First-principles data

DFT-HSE06 run on N_O point defect close to the interface of amorphous HfO2 on amorphous InGaZn4O7, 0.7 Å from interface 2 in a-HfO2, coordinated by 3 Hf (remark: one site in one model) finished: net spin moment of the cell at charge 0 = 1 Bohr magnetons, shortest bond distance from the N atom, to a neighbouring Hf, charge state 0 = 2.136 angstrom, intrinsic atomic orbital (IAO) partial charge of N in charge state 0 = -0.70 e, largest local magnetic moment by Hirshfeld analysis, on N, charge state 0 = 0.70 Bohr magnetons
rev-vdW-DF2 on r²SCAN+rVV10 geometries run on one NO molecule on free-standing monolayer h-BN with a ten-atom hole (two fused rings) whose 8 rim atoms each carry one H, the relaxed defect's two sides differ, and one is called the upper, in its physisorption well on the way out below finished: total spin moment Ms = 1 Bohr magnetons